Calculations on the reaction AsH3(g) → AsH2* + H* (dissociative adsorption) at two bonded surface atoms (bare Ge and bare Ge) on otherwise H-covered Ge(110) (1.36 nm² cell) with rev-vdW-DF2//r²SCAN+rVV10 (remark: r2SCAN+rVV10 missed its lab check on barriers) yield a forward reaction barrier from the adsorbed state of 0.70 eV, an ETS − E(separated reactants) of 0.23 eV and a barrier for the reverse reaction of 1.63 eV.
With rev-vdW-DF2//r²SCAN+rVV10, we obtain for the reaction BuSH → SBu* + H* (by S-H scission; BuSH = butanethiol) on amorphous HfO2 with 6.7 OH per nm² (1.19 nm² cell) (remark: r2SCAN+rVV10 missed its lab check on barriers; one patch of a glass that a learned potential made) a transition-state energy relative to the adsorbed state of 0.30 eV and an energy of the transition state with respect to the separated reactants of -0.65 eV.
With rev-vdW-DF2//r²SCAN+rVV10, we obtain for the reaction F* + SiMe3(NMe2) → NMe2* + SiMe3F (SiMe3(NMe2) = (dimethylamino)trimethylsilane) on F-covered TiN(111) with all sites of the next N plane occupied by F (0.93 nm² cell) (remark: r2SCAN+rVV10 missed its lab check on barriers; a higher saddle may lie on the way; a structure isn't fully relaxed) a transition-state energy relative to the adsorbed state of 3.07 eV and an energy of the transition state with respect to the separated reactants of 2.65 eV.
With rev-vdW-DF2//r²SCAN+rVV10, we obtain for the reaction O-Mo(NMe2)3* → O-Mo(NMe2)(NMeCH2)* + HNMe2 (hydrogen transfer between ligands; following O-H* + Mo(NMe2)4 → O-Mo(NMe2)3* + HNMe2; the grafted Mo is bonded to one O of the surface) on low-cristobalite SiO2(101) with 4.9 single silanol groups per square nanometre (1.63 nm² cell) (remark: not checked against measurements; a spin crossing wasn't calculated) a ΔE‡ of 1.56 eV, a reverse barrier from the adsorbed products of 0.88 eV and an effective energy barrier including the desorption step (largest climb from any state to any later state) of 1.62 eV.
With HSE06-D3(BJ)//r²SCAN+rVV10, we obtain for the reaction Si2Cl6(g) → Si2Cl5* + Cl* (dissociative adsorption) at the two atoms of one dimer (bare Si and bare Si) on H-terminated Si(001)-2×1 (except at the reaction site) (2.36 nm² cell) (remark: r2SCAN+rVV10 missed its lab check on barriers) a barrier height ΔE‡ referenced to the adsorbed reactant state of 0.19 eV, a barrier height measured from the separated reactants of -0.55 eV, an activation energy of the backward reaction of 2.49 eV and an overall Ea (max. rise from any state to a later state) of 0.19 eV.
With ωB97M-V//r²SCAN+rVV10, we obtain for the reaction SiCl2(g) + Cl* → SiCl3* (insertion in a surface bond) at a surface Si atom on Cl-covered Si0.5Ge0.5(001)-2×1, strained to the lattice of Si (−2.0%) (2.36 nm² cell) (remark: not checked against measurements; one random arrangement of the alloy) a forward reaction barrier from the adsorbed state of 0.52 eV, an ETS − E(separated reactants) of 0.19 eV, a barrier for the reverse reaction of 1.72 eV and an effective energy barrier (largest climb from any state to any later state on the path) of 0.52 eV.
Calculations on the reaction CH3(g) + H* → CH4(g) (abstraction by a radical) at a surface C atom on H-covered 4H-SiC(000-1) (0.98 nm² cell) with rev-vdW-DF2//r²SCAN+rVV10 (remark: r2SCAN+rVV10 missed its lab check on barriers) yield a forward reaction barrier from the adsorbed state of 0.17 eV, an ETS − E(separated reactants) of 0.05 eV, a reverse barrier from the adsorbed products of 0.56 eV and an effective energy barrier including the desorption step (largest climb from any state to any later state) of 0.17 eV.
With r²SCAN+rVV10, we obtain for the reaction N-H* + MoO2Br2 → N-MoO2Br* + HBr on amorphous Si3N4 with 4.3×10¹⁴ cm⁻² NH2 and 4.3×10¹⁴ cm⁻² NH (1.16 nm² cell) (remark: this method missed its lab check on barriers; its edge-sharing tetrahedra may be unusually reactive; one patch of a glass that a learned potential made; the slab has a lower form) a transition-state energy relative to the adsorbed state of 0.52 eV and an energy of the transition state with respect to the separated reactants of -1.00 eV.
Calculations on the ligand transfer O* + MoF6 → O-MoF5* + F*, which hands F to a top Al atom (originally bonded to 3 O) on bare α-Al2O3(0001) (1.37 nm² cell) with r²SCAN+rVV10 (remark: not checked against measurements) yield an intrinsic barrier from the adsorbed state of 0.07 eV, an ETS − E_separated reactants of -2.31 eV and an overall activation barrier (maximum energy increase from any state to a subsequent one) of 0.07 eV.
Calculations on the reaction OH* + aniline → NHPh* + H2O (surface group's replacement) on bixbyite In2O3(111) with a bridging hydroxyl coverage of 3.4 OH/nm² (1.78 nm² cell) with HSE06-D3(BJ)//r²SCAN+rVV10 (remark: not checked against measurements; a higher saddle may lie on the way; the product isn't quite the equation's) yield a forward reaction barrier from the adsorbed state of 0.79 eV, an ETS − E(separated reactants) of -0.99 eV, a reverse barrier from the adsorbed products of 0.04 eV and an effective energy barrier including the desorption step (largest climb from any state to any later state) of 1.93 eV.
With optB88-vdW//r²SCAN+rVV10, we obtain for the reaction O-H* + HfCp2Me2 → O-Hf(C5H5)2Me* + CH4 (HfCp2Me2 = bis(cyclopentadienyl)dimethylhafnium) on model native oxide of Mo: a-MoO3, 4.1 OH nm⁻² (1.46 nm² cell) (remark: r2SCAN+rVV10 missed its lab check on barriers; from a constrained structure, not a true saddle; one patch of a glass that a learned potential made) a transition-state energy relative to the adsorbed state of 0.63 eV and an energy of the transition state with respect to the separated reactants of -0.39 eV.
Calculations on the reaction MoCl5 → MoCl4* + Cl* at a full inhibitor layer of butylphosphonic acid (bound by BuPO3H2 → PC4H10O3* + ½ H2; 5.7 per nm²) on bare Ru(0001) slab (1.57 nm² cell) with rev-vdW-DF2//r²SCAN+rVV10 (remark: not checked against measurements; from a constrained structure, not a true saddle; the adsorbed precursor is ionized, so this holds only at about one per cell; the inhibitors move aside, over an unknown barrier; the reference layer relaxed to a lower form) yield a transition-state energy relative to the adsorbed state of 5.88 eV.